## Hf$_{3}$TaPt$_{4}$Si$_{4}$ [No. 6]
PBEsol results
calculated band gap: 0.0 eV

## Hf2MnCo3 [R-3m]
HISS results
calculated band gap: 0.0 eV

## α-cristobalite beryllium fluoride, (001) surface plane, 5.0-Å-thick slab
HSE06 results
calculated band gap: 9.2 eV

## ordered AlP$_{0.6}$As$_{0.4}$ [No. 5], (100) surface plane, 17.6-Å-thick slab
HISS results
calculated band gap: 1.2 eV